hexagonal Y3Mg3IrPdCu in P-6, no. 174 was studied in r2SCAN, where its interband contribution to ε_2 at 3 eV equals 10 and its interband contribution to ε_2 at 5 eV equals 4.3.
Within r2SCAN, hexagonal LaIrGe in P63/mmc, no. 194 is found to have an interband contribution to ε_2 at 0.5 eV of 60, an interband contribution to ε_2 at 0.75 eV of 49, an interband contribution to ε_2 at 1 eV of 37, an interband contribution to ε_2 at 1.25 eV of 19, an interband contribution to ε_2 at 1.5 eV of 13 and an interband contribution to ε_2 at 2 eV of 13.
hexagonal Ag3Au3In in P63/m, no. 176 was studied in r2SCAN, where its interband contribution to ε_2 at 3 eV equals 6.0 and its interband contribution to ε_2 at 5 eV equals 4.1.
orthorhombic V2Rh5Ir in Amm2, no. 38 was studied in r2SCAN, where its interband contribution to ε_2 at 3 eV equals 29 and its interband contribution to ε_2 at 5 eV equals 8.0.
Within r2SCAN+rVV10, monoclinic TlCuSbSe3 in P21/m, no. 11 is found to have an interband contribution to ε_2 at 3 eV of 16 and an interband contribution to ε_2 at 5 eV of 7.8.
ScMgPd4Ga2 in R-3m was studied in r2SCAN, where its interband contribution to ε_2 at 0.5 eV equals 99, its interband contribution to ε_2 at 0.75 eV equals 38, its interband contribution to ε_2 at 1 eV equals 22, its interband contribution to ε_2 at 1.25 eV equals 11, its interband contribution to ε_2 at 1.5 eV equals 8.1 and its interband contribution to ε_2 at 2 eV equals 11.
Within r2SCAN, Rh7Ir2 in P-31m is found to have an interband contribution to ε_2 at 3 eV of 16 and an interband contribution to ε_2 at 5 eV of 4.0.
Within r2SCAN+rVV10, La4IrNSe2 in P2/m is found to have an interband contribution to ε_2 at 3 eV of 10 and an interband contribution to ε_2 at 5 eV of 9.6.
Within r2SCAN, Y2RuZn3 in R-3m is found to have an interband contribution to ε_2 at 0.5 eV of 69, an interband contribution to ε_2 at 0.75 eV of 42, an interband contribution to ε_2 at 1 eV of 33, an interband contribution to ε_2 at 1.25 eV of 26, an interband contribution to ε_2 at 1.5 eV of 21 and an interband contribution to ε_2 at 2 eV of 19.
Within r2SCAN, tetragonal Mg3Ag12Zn in P4/mmm, no. 123 is found to have an interband contribution to ε_2 at 3 eV of 6.5 and an interband contribution to ε_2 at 5 eV of 3.3.
Within r2SCAN, rhombohedral La2Mg3Zn in R-3m, no. 166 is found to have an interband contribution to ε_2 at 3 eV of 7.4 and an interband contribution to ε_2 at 5 eV of 4.8.
tetragonal Ni5InAs in P4/mmm, no. 123 was studied in r2SCAN, where its interband contribution to ε_2 at 3 eV equals 9.7 and its interband contribution to ε_2 at 5 eV equals 5.8.